Relaxed structures from a DFT study of these cases:
- HfCl4 adsorbed on a full inhibitor layer of (tert-butyl)(dimethylamino)dimethylsilane (bound by SiMe2(tBu)(NMe2) + H* → SiC6H15* + C2H7N; 2.1 per nm²) on amorphous SiO2 with 4.1 OH per nm²
- the reaction O-H* + HfCl4 → O-HfCl3* + HCl at a full inhibitor layer of (tert-butyl)(dimethylamino)dimethylsilane (bound by SiMe2(tBu)(NMe2) + H* → SiC6H15* + C2H7N; 2.1 per nm²) on amorphous SiO2 with 4.1 OH per nm²
- the reaction O-[C6H15Si]* + HfCl4 → O-HfCl3* + [C6H15Si]Cl at a full inhibitor layer of (tert-butyl)(dimethylamino)dimethylsilane (bound by SiMe2(tBu)(NMe2) + H* → SiC6H15* + C2H7N; 2.1 per nm²) on amorphous SiO2 with 4.1 OH per nm²
- HfCl4 adsorbed on a full inhibitor layer of (tert-butyl)(dimethylamino)dimethylsilane (bound by SiMe2(tBu)(NMe2) + H* → SiC6H15* + C2H7N; 2.1 per nm²), less one molecule per cell, on amorphous SiO2 with 4.1 OH per nm²
- the reaction O-H* + HfCl4 → O-HfCl3* + HCl at a full inhibitor layer of (tert-butyl)(dimethylamino)dimethylsilane (bound by SiMe2(tBu)(NMe2) + H* → SiC6H15* + C2H7N; 2.1 per nm²), less one molecule per cell, on amorphous SiO2 with 4.1 OH per nm²
- the reaction O-[C6H15Si]* + HfCl4 → O-HfCl3* + [C6H15Si]Cl at a full inhibitor layer of (tert-butyl)(dimethylamino)dimethylsilane (bound by SiMe2(tBu)(NMe2) + H* → SiC6H15* + C2H7N; 2.1 per nm²), less one molecule per cell, on amorphous SiO2 with 4.1 OH per nm²

They can include metastable forms and reference structures, such as a clean host or a free molecule. Learned potentials proposed many of the starting structures, and made any amorphous part.

A slab (C12Cl4H40HfO60Si31), relaxed in r2SCAN+rVV10 with the first 34 atoms held:
148
Lattice="12.0481 0 0 -0.1842 12.0409 0 0 0 30" pbc="T T F"
H 6.495 8.504 6
H 1.397 2.37 6.221
H 5.891 4.253 6.189
H 11.44 11.547 6.235
O 0.269 11.591 6.618
O 0.771 2.226 6.933
O 8.161 3.645 7.092
H 10.633 4.226 7.212
Si 6.606 3.958 7.436
Si 6.571 8.685 7.449
Si 0.771 0.764 7.654
O 7.192 10.182 7.744
H 2.94 4.14 7.884
Si 9.444 3.98 8.027
O 5.941 2.668 8.148
O 7.549 7.546 8.092
O 5.076 8.57 8.086
O 2.237 0.405 8.21
O 6.488 5.182 8.481
O 9.145 0.083 8.704
O 11.695 0.874 8.784
O 9.067 5.368 8.81
O 3.884 10.753 8.875
O 9.703 2.679 8.951
Si 7.654 6.183 8.968
Si 7.948 10.878 9.001
Si 3.326 0.06 9.346
Si 10.2 1.178 9.301
Si 4.285 9.267 9.312
O 8.806 9.659 9.647
O 2.968 8.441 9.835
O 6.863 11.426 10.101
O 5.329 9.28 10.562
O 2.308 11.819 10.685
Si 3.023 4.295 9.327
O 3.038 5.892 9.452
O 4.475 1.161 9.66
Si 5.367 2.512 9.668
O 4.39 3.744 9.992
O 1.811 3.59 10.141
O 7.296 6.427 10.532
Si 2.848 7.016 10.565
O 6.534 2.613 10.807
O 10.341 1.102 10.905
Si 9.188 9.457 11.218
O 1.402 6.763 11.253
O 11.741 3.288 11.541
O 10.674 9.966 11.502
O 4.12 7.039 11.587
O 9.046 3.185 11.746
Si 1.31 3.319 11.661
O 8.967 7.948 11.731
Si 7.11 11.487 11.699
Si 10.463 2.376 11.914
Si 4.939 8.416 11.916
Si 7.619 2.447 12.003
Si 7.616 7.083 11.967
Si 1.975 0.285 12.126
O 7.933 0.862 12.092
O 8.169 10.351 12.105
O 1.944 1.917 12.209
O 0.297 11.795 12.336
O 6.376 7.992 12.519
O 1.754 4.571 12.623
Si 1.21 6.112 12.737
O 5.849 11.265 12.688
Si 11.38 10.603 12.814
O 3.961 9.279 12.86
O 7.853 6.009 13.154
O 2.708 11.627 13.266
O 10.711 1.88 13.417
O 11.768 6.071 13.364
O 0.178 9.365 13.421
O 7.161 2.829 13.514
O 1.967 7.222 13.664
O 10.277 11.308 13.787
Si 3.322 10.289 13.954
Si 5.889 11.293 14.324
Si 1.146 8.462 14.367
Si 10.32 0.741 14.503
H 7.92 10.275 14.462
Si 8.364 6.264 14.675
O 9.766 7.029 14.665
O 6.261 0.748 14.813
O 8.794 1.116 14.936
Si 7.382 1.898 14.851
Si 11.276 6.508 14.876
O 2.266 9.496 14.885
O 7.043 10.243 14.879
O 4.504 10.784 14.921
H 4.853 4.423 15.002
H 1.906 2.323 15.373
H 6.398 7.22 15.372
O 7.361 7.349 15.443
O 0.179 7.713 15.423
O 8.574 4.904 15.494
O 11.275 0.781 15.757
H 0.592 3.415 15.831
H 7.902 4.248 15.776
O 11.344 5.289 15.923
H 4.038 1.509 16.025
O 7.07 2.825 16.135
C 4.858 4.594 16.083
H 10.51 4.821 16.062
C 1.276 2.652 16.204
H 5.389 5.526 16.292
Cl 9.573 9.605 16.335
H 1.857 11.569 16.335
H 3.823 4.753 16.393
Cl 5.044 8.352 16.775
Si 0.334 1.212 16.914
H 1.924 3.13 16.941
C 4.501 1.685 16.995
Si 5.629 3.157 16.991
Hf 7.327 9.151 16.969
C 1.236 11.774 17.208
H 5.012 0.771 17.296
H 9.833 2.705 17.381
H 0.64 10.88 17.41
H 3.699 1.871 17.714
Cl 6.801 11.221 17.914
H 11.129 3.772 17.974
H 9.804 0.23 18.082
H 1.915 11.924 18.051
C 10.534 2.885 18.205
H 8.121 4.368 18.19
H 6.857 5.605 18.171
C 11.415 1.66 18.468
C 6.138 3.623 18.735
C 7.211 4.71 18.685
C 10.523 0.479 18.867
Cl 7.928 8.011 18.896
H 7.553 1.973 18.988
H 4.522 5.082 18.985
H 9.935 3.113 19.094
H 10.919 11.619 19.083
H 1.001 2.815 19.367
C 6.678 2.4 19.484
H 4.092 3.446 19.517
C 4.904 4.176 19.463
H 5.929 1.611 19.577
C 0.34 1.978 19.61
H 7.486 5.019 19.7
H 9.953 0.728 19.77
H 0.961 1.116 19.866
H 11.829 2.257 20.51
H 6.98 2.692 20.496
H 5.172 4.44 20.492

A slab (C12Cl4H40HfO60Si31), relaxed in r2SCAN+rVV10 with the first 34 atoms held:
148
Lattice="12.0481 0 0 -0.1842 12.0409 0 0 0 30" pbc="T T F"
H 6.495 8.504 6
H 1.397 2.37 6.221
H 5.891 4.253 6.189
H 11.44 11.547 6.235
O 0.269 11.591 6.618
O 0.771 2.226 6.933
O 8.161 3.645 7.092
H 10.633 4.226 7.212
Si 6.606 3.958 7.436
Si 6.571 8.685 7.449
Si 0.771 0.764 7.654
O 7.192 10.182 7.744
H 2.94 4.14 7.884
Si 9.444 3.98 8.027
O 5.941 2.668 8.148
O 7.549 7.546 8.092
O 5.076 8.57 8.086
O 2.237 0.405 8.21
O 6.488 5.182 8.481
O 9.145 0.083 8.704
O 11.695 0.874 8.784
O 9.067 5.368 8.81
O 3.884 10.753 8.875
O 9.703 2.679 8.951
Si 7.654 6.183 8.968
Si 7.948 10.878 9.001
Si 3.326 0.06 9.346
Si 10.2 1.178 9.301
Si 4.285 9.267 9.312
O 8.806 9.659 9.647
O 2.968 8.441 9.835
O 6.863 11.426 10.101
O 5.329 9.28 10.562
O 2.308 11.819 10.685
Si 3.023 4.295 9.327
O 3.04 5.892 9.45
O 4.475 1.161 9.66
Si 5.367 2.512 9.668
O 4.39 3.744 9.991
O 1.812 3.589 10.14
O 7.299 6.427 10.532
Si 2.848 7.015 10.563
O 6.534 2.613 10.807
O 10.342 1.103 10.905
Si 9.19 9.458 11.218
O 1.403 6.76 11.251
O 11.742 3.289 11.541
O 10.676 9.968 11.501
O 4.121 7.038 11.585
O 9.046 3.186 11.747
Si 1.312 3.318 11.661
O 8.97 7.949 11.731
Si 7.111 11.488 11.7
Si 10.463 2.378 11.914
Si 4.941 8.414 11.916
Si 7.619 2.447 12.003
Si 7.618 7.082 11.968
Si 1.978 0.284 12.127
O 7.935 0.862 12.091
O 8.169 10.35 12.106
O 1.946 1.915 12.209
O 0.3 11.793 12.34
O 6.378 7.993 12.517
O 1.76 4.57 12.621
Si 1.213 6.11 12.736
O 5.85 11.266 12.689
Si 11.38 10.603 12.815
O 3.965 9.278 12.861
O 7.857 6.01 13.156
O 2.714 11.625 13.263
O 10.711 1.882 13.416
O 11.772 6.064 13.364
O 0.176 9.364 13.423
O 7.158 2.828 13.513
O 1.969 7.223 13.66
O 10.275 11.309 13.783
Si 3.323 10.287 13.956
Si 5.891 11.291 14.326
Si 1.147 8.46 14.367
H 7.912 10.255 14.431
Si 10.317 0.742 14.501
Si 8.368 6.266 14.677
O 9.773 7.026 14.663
O 6.26 0.747 14.814
O 8.793 1.12 14.934
Si 7.379 1.899 14.852
Si 11.281 6.502 14.877
O 2.266 9.496 14.885
O 7.047 10.242 14.876
O 4.505 10.782 14.923
H 4.822 4.386 15.002
H 1.934 2.306 15.339
H 6.41 7.229 15.388
O 7.374 7.36 15.441
O 0.186 7.706 15.423
O 8.574 4.906 15.496
H 0.594 3.393 15.733
O 11.271 0.783 15.756
H 7.899 4.253 15.776
O 11.35 5.283 15.922
H 4.063 1.49 16.025
C 1.282 2.654 16.146
O 7.065 2.826 16.135
C 4.847 4.581 16.079
H 10.516 4.811 16.057
H 5.385 5.516 16.256
Cl 9.597 9.614 16.322
H 3.818 4.752 16.403
H 1.962 11.652 16.382
Cl 5.069 8.355 16.797
Si 0.345 1.228 16.892
H 1.908 3.169 16.877
C 4.5 1.683 17.005
Si 5.626 3.155 16.997
Hf 7.356 9.16 16.967
C 1.246 11.788 17.193
H 5.001 0.773 17.333
H 9.825 2.669 17.33
H 0.646 10.877 17.266
H 3.679 1.88 17.699
H 11.078 3.789 17.921
Cl 6.833 11.236 17.898
H 9.896 0.186 18.127
H 1.826 11.877 18.113
C 10.512 2.885 18.157
H 8.088 4.46 18.153
H 6.772 5.643 18.2
C 11.442 1.701 18.447
C 6.151 3.621 18.735
C 7.178 4.751 18.681
C 10.599 0.502 18.901
H 7.63 2.018 18.923
Cl 7.967 8.025 18.894
H 9.897 3.104 19.037
H 4.465 4.991 19.042
H 11.033 11.68 19.161
H 0.98 2.966 19.267
C 6.756 2.408 19.45
C 4.915 4.109 19.505
H 6.037 1.592 19.553
C 0.374 2.102 19.556
H 4.148 3.334 19.586
H 7.471 5.045 19.695
H 10.013 0.769 19.789
H 1.048 1.285 19.824
H 11.873 2.381 20.462
H 7.076 2.695 20.458
H 5.204 4.388 20.524

A slab (C12Cl4H40HfO60Si31), relaxed in r2SCAN+rVV10 with the first 34 atoms held:
148
Lattice="12.0481 0 0 -0.1842 12.0409 0 0 0 30" pbc="T T F"
H 6.495 8.504 6
H 1.397 2.37 6.221
H 5.891 4.253 6.189
H 11.44 11.547 6.235
O 0.269 11.591 6.618
O 0.771 2.226 6.933
O 8.161 3.645 7.092
H 10.633 4.226 7.212
Si 6.606 3.958 7.436
Si 6.571 8.685 7.449
Si 0.771 0.764 7.654
O 7.192 10.182 7.744
H 2.94 4.14 7.884
Si 9.444 3.98 8.027
O 5.941 2.668 8.148
O 7.549 7.546 8.092
O 5.076 8.57 8.086
O 2.237 0.405 8.21
O 6.488 5.182 8.481
O 9.145 0.083 8.704
O 11.695 0.874 8.784
O 9.067 5.368 8.81
O 3.884 10.753 8.875
O 9.703 2.679 8.951
Si 7.654 6.183 8.968
Si 7.948 10.878 9.001
Si 3.326 0.06 9.346
Si 10.2 1.178 9.301
Si 4.285 9.267 9.312
O 8.806 9.659 9.647
O 2.968 8.441 9.835
O 6.863 11.426 10.101
O 5.329 9.28 10.562
O 2.308 11.819 10.685
Si 3.021 4.295 9.327
O 3.036 5.893 9.447
O 4.475 1.161 9.66
Si 5.366 2.512 9.668
O 4.389 3.745 9.992
O 1.81 3.587 10.139
O 7.299 6.429 10.532
Si 2.849 7.015 10.561
O 6.532 2.614 10.807
O 10.341 1.102 10.906
O 1.402 6.76 11.248
Si 9.191 9.459 11.219
O 11.741 3.286 11.544
O 10.676 9.971 11.505
O 4.123 7.035 11.58
O 9.044 3.185 11.745
Si 1.311 3.317 11.661
O 8.971 7.949 11.732
Si 7.109 11.486 11.7
Si 10.46 2.377 11.915
Si 4.94 8.412 11.914
Si 7.616 2.448 12.004
Si 7.619 7.083 11.968
Si 1.979 0.283 12.129
O 7.928 0.862 12.093
O 8.171 10.352 12.105
O 1.946 1.915 12.21
O 0.302 11.793 12.345
O 6.377 7.991 12.518
O 1.758 4.57 12.619
Si 1.211 6.111 12.732
O 5.85 11.257 12.69
Si 11.378 10.605 12.821
O 3.959 9.274 12.857
O 7.856 6.007 13.154
O 2.716 11.624 13.265
O 10.702 1.884 13.419
O 11.769 6.065 13.357
O 0.169 9.363 13.431
O 7.156 2.832 13.513
O 1.967 7.222 13.658
O 10.276 11.313 13.792
Si 3.324 10.282 13.954
Si 5.89 11.289 14.327
Si 1.144 8.457 14.368
Si 10.309 0.747 14.507
H 7.934 10.296 14.488
Si 8.365 6.258 14.676
O 9.771 7.017 14.667
O 6.247 0.75 14.807
O 8.781 1.114 14.936
Si 7.369 1.899 14.851
Si 11.281 6.495 14.872
O 2.266 9.491 14.882
O 7.05 10.252 14.892
O 4.508 10.769 14.922
H 4.762 4.333 15.029
H 1.899 2.28 15.335
H 6.405 7.223 15.383
O 7.369 7.351 15.439
O 0.182 7.701 15.422
O 8.566 4.897 15.495
O 11.254 0.801 15.768
H 7.888 4.248 15.781
H 0.646 3.417 15.855
O 11.354 5.269 15.908
H 4.023 1.459 16.083
O 7.055 2.821 16.138
C 4.811 4.541 16.103
H 10.518 4.805 16.058
C 1.31 2.619 16.192
H 5.35 5.48 16.256
Cl 9.589 9.613 16.325
H 1.802 11.514 16.324
H 3.789 4.711 16.449
Cl 5.062 8.338 16.792
Si 0.334 1.207 16.914
H 2.001 3.054 16.917
C 4.514 1.635 17.04
Si 5.618 3.126 17.015
Hf 7.349 9.14 16.972
C 1.194 11.738 17.202
H 5.048 0.728 17.319
H 9.885 2.789 17.387
H 0.569 10.864 17.403
H 3.733 1.802 17.787
Cl 6.823 11.197 17.944
H 11.217 3.813 17.977
H 1.882 11.861 18.041
H 9.782 0.313 18.101
C 10.593 2.947 18.21
H 8.074 4.464 18.17
H 6.738 5.625 18.201
C 11.438 1.695 18.472
C 7.157 4.745 18.691
C 6.15 3.596 18.752
C 10.512 0.543 18.882
H 7.649 2.01 18.91
Cl 7.983 7.984 18.879
H 10.004 3.194 19.1
H 4.443 4.938 19.074
H 10.882 11.666 19.098
H 1.069 2.802 19.347
C 6.783 2.391 19.457
C 4.911 4.062 19.533
H 6.075 1.568 19.577
C 0.383 1.989 19.604
H 4.157 3.276 19.622
H 7.439 5.053 19.704
H 9.955 0.812 19.787
H 0.977 1.109 19.862
H 11.891 2.295 20.507
H 7.125 2.684 20.457
H 5.205 4.347 20.55

A slab (C12H40O60Si31), relaxed in r2SCAN+rVV10 with the first 34 atoms held:
143
Lattice="12.0481 0 0 -0.1842 12.0409 0 0 0 27.5" pbc="T T F"
H 6.495 8.504 6
H 1.397 2.37 6.221
H 5.891 4.253 6.189
H 11.44 11.547 6.235
O 0.269 11.591 6.618
O 0.771 2.226 6.933
O 8.161 3.645 7.092
H 10.633 4.226 7.212
Si 6.606 3.958 7.436
Si 6.571 8.685 7.449
Si 0.771 0.764 7.654
O 7.192 10.182 7.743
H 2.94 4.14 7.884
Si 9.444 3.98 8.027
O 5.941 2.668 8.148
O 7.549 7.546 8.092
O 5.076 8.57 8.086
O 2.237 0.405 8.21
O 6.488 5.182 8.481
O 9.145 0.083 8.704
O 11.695 0.874 8.784
O 9.067 5.368 8.81
O 3.884 10.753 8.875
O 9.703 2.679 8.951
Si 7.654 6.183 8.968
Si 7.948 10.878 9
Si 3.326 0.06 9.347
Si 10.2 1.178 9.301
Si 4.285 9.267 9.312
O 8.806 9.659 9.647
O 2.968 8.441 9.835
O 6.863 11.426 10.101
O 5.329 9.28 10.562
O 2.308 11.819 10.685
Si 3.017 4.296 9.331
O 3.019 5.892 9.454
O 4.471 1.163 9.661
Si 5.365 2.514 9.669
O 4.387 3.747 9.99
O 1.811 3.595 10.16
O 7.304 6.436 10.524
Si 2.852 7.018 10.57
O 6.527 2.612 10.813
O 10.332 1.089 10.905
Si 9.2 9.471 11.214
O 1.409 6.781 11.271
O 11.73 3.26 11.544
O 10.678 10.009 11.503
O 4.139 7.024 11.572
Si 1.297 3.314 11.675
O 8.999 7.959 11.713
Si 7.102 11.479 11.703
O 9.037 3.169 11.78
Si 10.451 2.355 11.922
Si 4.963 8.396 11.909
Si 7.604 2.433 12.016
Si 7.654 7.08 11.956
Si 2.004 0.286 12.14
O 7.933 0.853 12.089
O 8.178 10.357 12.103
O 1.961 1.921 12.223
O 0.319 11.813 12.376
O 6.407 7.99 12.504
O 1.68 4.576 12.649
Si 1.162 6.127 12.743
O 5.848 11.266 12.701
O 3.963 9.249 12.844
Si 11.404 10.606 12.819
O 7.94 5.998 13.107
O 11.697 6.173 13.325
O 2.752 11.618 13.272
O 10.719 1.838 13.416
O 0.224 9.361 13.372
O 7.123 2.783 13.528
O 1.948 7.188 13.705
Si 3.361 10.265 13.948
O 10.324 11.259 13.866
Si 5.956 11.224 14.347
Si 1.149 8.463 14.362
H 7.991 10.285 14.413
Si 10.318 0.723 14.516
Si 8.289 6.283 14.681
O 9.681 7.124 14.73
Si 11.199 6.588 14.847
O 7.132 10.222 14.85
O 6.251 0.691 14.877
O 8.783 1.073 14.92
Si 7.364 1.852 14.859
O 2.284 9.486 14.879
O 4.566 10.671 14.932
H 4.532 4.009 15.075
H 1.923 2.197 15.216
H 6.968 8.029 15.22
O 8.615 4.893 15.432
O 7.109 7.095 15.427
O 0.12 7.783 15.41
H 7.95 4.242 15.722
O 11.228 0.818 15.808
H 0.77 3.421 15.771
H 5.37 5.338 15.884
O 11.321 5.333 15.851
H 10.488 4.848 15.954
C 1.389 2.581 16.091
C 4.793 4.425 16.052
O 7.118 2.79 16.154
H 1.689 11.423 16.268
H 4.221 1.3 16.457
H 3.86 4.712 16.541
H 2.14 2.968 16.783
Si 0.373 1.236 16.878
Si 5.735 3.179 17.062
C 1.212 11.757 17.19
C 4.742 1.63 17.356
H 10.012 2.925 17.402
H 0.607 10.927 17.562
H 5.373 0.806 17.696
H 11.399 3.912 17.899
H 6.923 5.829 17.879
H 2.009 11.946 17.912
H 8.258 4.683 18.026
H 3.991 1.814 18.13
H 9.835 0.488 18.208
C 10.757 3.08 18.191
C 11.561 1.804 18.458
C 7.335 5.026 18.495
C 6.34 3.879 18.703
C 10.609 0.706 18.948
H 7.857 2.325 18.982
H 4.647 5.245 18.953
H 10.214 3.38 19.095
H 1.275 2.859 19.222
H 10.951 11.815 19.17
C 0.565 2.088 19.537
C 7.012 2.766 19.518
C 5.124 4.412 19.474
H 7.604 5.459 19.465
H 4.369 3.64 19.646
H 1.132 1.191 19.799
H 6.313 1.965 19.767
H 10.108 1.028 19.868
H 0.081 2.448 20.451
H 7.397 3.173 20.46
H 5.443 4.779 20.456

A slab (C12Cl4H40HfO60Si31), relaxed in r2SCAN+rVV10 with the first 34 atoms held:
148
Lattice="12.0481 0 0 -0.1842 12.0409 0 0 0 30" pbc="T T F"
H 6.495 8.504 6
H 1.397 2.37 6.221
H 5.891 4.253 6.189
H 11.44 11.547 6.235
O 0.269 11.591 6.618
O 0.771 2.226 6.933
O 8.161 3.645 7.092
H 10.633 4.226 7.212
Si 6.606 3.958 7.436
Si 6.571 8.685 7.449
Si 0.771 0.764 7.654
O 7.192 10.182 7.744
H 2.94 4.14 7.884
Si 9.444 3.98 8.027
O 5.941 2.668 8.148
O 7.549 7.546 8.092
O 5.076 8.57 8.086
O 2.237 0.405 8.21
O 6.488 5.182 8.481
O 9.145 0.083 8.704
O 11.695 0.874 8.784
O 9.067 5.368 8.81
O 3.884 10.753 8.875
O 9.703 2.679 8.951
Si 7.654 6.183 8.968
Si 7.948 10.878 9.001
Si 3.326 0.06 9.346
Si 10.2 1.178 9.301
Si 4.285 9.267 9.312
O 8.806 9.659 9.647
O 2.968 8.441 9.835
O 6.863 11.426 10.101
O 5.329 9.28 10.562
O 2.308 11.819 10.685
Si 3.021 4.292 9.326
O 3.046 5.89 9.439
O 4.477 1.158 9.66
Si 5.369 2.51 9.671
O 4.384 3.738 9.994
O 1.801 3.594 10.137
O 7.304 6.422 10.534
Si 2.857 7.011 10.554
O 6.529 2.608 10.819
O 10.335 1.096 10.905
O 1.41 6.757 11.236
Si 9.18 9.455 11.221
O 10.652 9.996 11.516
O 11.733 3.27 11.553
O 4.133 7.025 11.572
Si 1.302 3.314 11.657
O 8.976 7.946 11.725
Si 7.096 11.487 11.702
O 9.04 3.171 11.78
Si 10.456 2.358 11.93
Si 4.951 8.399 11.906
Si 7.609 2.436 12.023
Si 7.627 7.07 11.974
Si 1.975 0.287 12.122
O 7.937 0.851 12.087
O 8.141 10.331 12.119
O 1.95 1.916 12.201
O 0.298 11.799 12.341
O 6.393 8.006 12.5
O 1.743 4.565 12.617
Si 1.204 6.107 12.716
O 5.838 11.286 12.703
O 3.959 9.27 12.832
Si 11.392 10.599 12.823
O 7.865 6.019 13.169
O 11.753 6.103 13.315
O 2.712 11.626 13.26
O 10.713 1.837 13.423
O 0.215 9.351 13.37
O 7.135 2.787 13.537
O 1.98 7.197 13.653
Si 3.322 10.276 13.921
O 10.333 11.269 13.864
H 7.679 9.965 14.075
Si 1.153 8.44 14.337
Si 5.89 11.279 14.344
Si 10.315 0.721 14.531
O 9.756 7.088 14.639
Si 8.305 6.37 14.71
Si 11.245 6.527 14.827
O 7.073 10.207 14.798
O 6.246 0.717 14.885
O 8.775 1.062 14.914
Si 7.377 1.867 14.878
O 2.276 9.474 14.861
O 4.498 10.736 14.918
H 1.903 2.21 14.968
H 0.63 3.347 15.446
O 7.322 7.438 15.401
O 0.171 7.717 15.392
H 5.029 4.807 15.581
O 8.557 5.014 15.552
O 11.211 0.851 15.829
C 1.354 2.62 15.821
H 7.902 4.328 15.772
O 11.319 5.282 15.841
H 10.456 4.882 16.024
H 1.596 11.409 15.973
H 4.066 1.848 16.09
O 7.142 2.795 16.17
H 2.066 3.166 16.442
Cl 4.573 8.037 16.599
C 5.239 4.808 16.656
Hf 7.368 8.892 16.731
Cl 9.565 9.656 16.717
Si 0.469 1.276 16.76
H 4.124 9.223 16.832
H 5.971 5.592 16.864
C 1.315 11.785 16.956
C 4.531 1.86 17.076
Si 5.856 3.147 17.225
H 4.315 5.074 17.174
H 4.914 0.861 17.283
H 0.76 10.992 17.464
H 2.236 11.975 17.511
H 10.553 3.359 17.564
Cl 6.193 10.766 17.67
H 3.753 2.08 17.812
H 0.085 3.995 18.016
H 9.9 0.946 18.195
C 11.35 3.294 18.309
C 11.872 1.862 18.431
H 8.633 3.269 18.44
H 7.9 4.877 18.504
Cl 7.474 7.582 18.665
C 10.738 0.939 18.896
H 7.332 1.182 18.967
C 6.535 3.222 18.977
C 7.911 3.889 18.969
H 10.884 11.942 19
H 1.8 2.47 19.155
H 10.931 3.632 19.263
C 0.961 1.835 19.459
H 5.508 5.084 19.505
H 1.343 0.825 19.624
C 6.672 1.814 19.567
H 5.71 1.304 19.651
H 4.552 3.628 19.834
C 5.564 4.045 19.837
H 10.362 1.267 19.872
H 8.273 4.016 19.996
H 0.604 2.215 20.422
H 7.103 1.876 20.573
H 5.909 4.05 20.876

A slab (C12Cl3H39HfO60Si31), relaxed in r2SCAN+rVV10 with the first 34 atoms held:
146
Lattice="12.0481 0 0 -0.1842 12.0409 0 0 0 30" pbc="T T F"
H 6.495 8.504 6
H 1.397 2.37 6.221
H 5.891 4.253 6.189
H 11.44 11.547 6.235
O 0.269 11.591 6.618
O 0.771 2.226 6.933
O 8.161 3.645 7.092
H 10.633 4.226 7.212
Si 6.606 3.958 7.436
Si 6.571 8.685 7.449
Si 0.771 0.764 7.654
O 7.192 10.182 7.744
H 2.94 4.14 7.884
Si 9.444 3.98 8.027
O 5.941 2.668 8.148
O 7.549 7.546 8.092
O 5.076 8.57 8.086
O 2.237 0.405 8.21
O 6.488 5.182 8.481
O 9.145 0.083 8.704
O 11.695 0.874 8.784
O 9.067 5.368 8.81
O 3.884 10.753 8.875
O 9.703 2.679 8.951
Si 7.654 6.183 8.968
Si 7.948 10.878 9.001
Si 3.326 0.06 9.346
Si 10.2 1.178 9.301
Si 4.285 9.267 9.312
O 8.806 9.659 9.647
O 2.968 8.441 9.835
O 6.863 11.426 10.101
O 5.329 9.28 10.562
O 2.308 11.819 10.685
Si 3.015 4.295 9.327
O 3.018 5.892 9.45
O 4.473 1.162 9.661
Si 5.364 2.515 9.668
O 4.385 3.747 9.988
O 1.806 3.588 10.143
O 7.308 6.427 10.531
Si 2.843 7.016 10.566
O 6.525 2.613 10.814
O 10.33 1.093 10.905
Si 9.195 9.464 11.219
O 1.396 6.775 11.257
O 11.729 3.268 11.532
O 10.671 9.996 11.518
O 4.128 7.024 11.573
Si 1.296 3.314 11.66
O 8.983 7.955 11.724
Si 7.108 11.487 11.699
O 9.035 3.179 11.765
Si 10.45 2.365 11.917
Si 4.948 8.398 11.905
Si 7.606 2.443 12.014
Si 7.632 7.082 11.967
Si 1.99 0.285 12.132
O 7.931 0.859 12.088
O 8.174 10.355 12.114
O 1.952 1.918 12.207
O 0.31 11.805 12.357
O 6.392 8.003 12.495
O 1.703 4.574 12.624
Si 1.169 6.118 12.733
O 5.858 11.269 12.703
O 3.95 9.261 12.83
Si 11.395 10.609 12.832
O 7.882 6.02 13.152
O 11.715 6.125 13.338
O 2.731 11.617 13.267
O 10.711 1.861 13.414
O 0.203 9.363 13.404
O 7.132 2.795 13.527
O 1.95 7.192 13.681
Si 3.334 10.262 13.939
O 10.323 11.294 13.856
H 7.904 10.235 14.255
Si 5.915 11.262 14.339
Si 1.144 8.449 14.366
Si 10.326 0.75 14.529
Si 8.275 6.354 14.703
O 9.714 7.114 14.71
O 7.131 10.251 14.846
O 6.262 0.707 14.878
O 8.787 1.091 14.925
Si 7.373 1.877 14.866
H 1.889 2.326 14.88
Si 11.217 6.549 14.858
O 2.286 9.465 14.877
O 4.538 10.699 14.91
H 0.622 3.443 15.417
O 7.248 7.407 15.376
O 0.148 7.733 15.418
O 8.518 4.998 15.54
O 11.249 0.886 15.808
C 1.361 2.714 15.756
H 7.85 4.323 15.763
O 11.286 5.298 15.867
H 4.119 1.815 16.037
H 10.427 4.88 16.034
H 2.082 11.773 15.987
O 7.103 2.818 16.144
H 4.89 4.894 16.107
H 2.089 3.25 16.368
Si 0.532 1.336 16.697
Hf 7.532 8.806 16.701
Cl 9.547 10 16.729
H 0.819 10.963 16.918
C 1.426 11.868 16.851
C 4.537 1.76 17.042
C 5.283 4.736 17.115
H 4.866 0.732 17.21
Si 5.895 2.993 17.327
H 6.076 5.466 17.289
H 10.169 2.807 17.541
H 3.731 1.971 17.749
Cl 5.67 9.845 17.661
H 2.069 11.904 17.732
H 4.476 4.955 17.819
H 11.486 3.943 17.879
H 8.402 1.567 18.19
C 10.98 3.044 18.238
C 11.96 1.878 18.389
H 10.423 0.321 18.463
Cl 8.076 7.363 18.456
H 7.02 0.551 18.623
H 8.286 4.173 18.617
H 1.604 3.195 18.825
C 7.59 1.44 18.908
C 6.709 2.692 18.994
C 11.26 0.689 19.06
H 10.522 3.282 19.203
H 11.76 11.893 19.223
C 1.087 2.336 19.262
H 1.816 1.538 19.427
C 7.558 3.905 19.387
H 6.938 4.785 19.569
H 8.046 1.237 19.884
H 5.055 1.554 19.866
H 10.865 0.987 20.038
C 5.622 2.468 20.055
H 4.915 3.3 20.109
H 0.721 2.648 20.247
H 8.113 3.697 20.308
H 6.084 2.372 21.044
